compound; case; method; remark; core-level Ga 2p binding-energy shift (relative to its element's mean in the defect-free film) [eV]
amorphous InGaZnO4 (cooled at 270 K/ps); "Ga atom (neighbours O at 1.88, 1.95, 1.99 and 1.99 Å; H at 1.68 Å; nearest metal Ga at 2.80 Å; 1.68 Å from the defect) at an O vacancy holding one H (charge -1; as H on metal; the missing O was bonded to 1 In, 1 Ga and 2 Zn; nearest metals Ga at 1.9 Å, In at 2.2 Å, Zn at 2.2 Å, Zn at 2.7 Å and Zn at 3.6 Å)"; LAK ΔSCF on r²SCAN geometries; "not checked against measurements; a learned potential made the glass; it may ionize in a larger cell; metals trap two of the electrons, and in HSE06 such forms are almost never as stable as charge +1; without the cell's charged background, about 0.2 eV higher per unit of positive charge"; -0.09